1. ordered ZnS0.6Se0.2Te0.2 (#44): r2SCAN meta-GGA formation energy -0.8 eV/atom
2. ReVS3Te (#31): PBE+rVV10L theoretical E_gap 0.3 eV
3. ordered Sc0.5In0.5N(11-20) (#166), film thickness 14.8 Å: DFT-LDA conduction band minimum below the vacuum level 3.8 eV
4. ordered Hg0.5Zn0.5Te (#115): GGA-PBE cell parameter a 4.523 Å, lattice parameter c 6.450 Å